First-principles data

With DFT (r2SCAN), we obtain for zircon-type ZrSiO4 a lattice thermal conductivity along the a axis at 300 K from the Boltzmann transport equation with r2SCAN of 20.20 W/m·K, a κ_L along b at 300 K (r2SCAN, phonon BTE) of 20.20 W/m·K, a r2SCAN BTE lattice thermal conductivity along c at 300 K of 24.16 W/m·K, a MFP below which phonons contribute 50% of κ_lat at 300 K (r²SCAN, BTE) of 54.7 nm, an isotopically pure average lattice thermal conductivity at 300 K (r2SCAN, BTE) of 21.94 W/m·K and a four-phonon scattering rate of heat-carrying phonons normalized to their total rate at 300 K (Boltzmann equation, r2SCAN functional) of 4.0 %. Measurements on it find a thermal conductivity of 0.0401 W/(cm K) (zircon, single crystal, in the basal plane, 318.7 K, natural crystal with some impurity) and a thermal conductivity of 4.8 W/(m K) (zircon, along c, 298 K).

Calculations on ordered Mg1.5Hg0.5Pt (P4/mmm, No. 123) with DFT (r2SCAN) yield an enthalpy of formation of -0.68 eV per atom.

With DFT (r2SCAN), we obtain for Ir2CaP2 (P3_221, No. 154) an enthalpy of formation of -1.03 eV per atom.

With HSE06, with r2SCAN's spin-orbit correction, we obtain for InYSe3 (Pnma, No. 62) (wavelength: 670, thickness: 2000, diameter: 20, bias: 3, gap: HSE06, bands: semilocal) a theoretical photodiode E_g of 1.18 eV.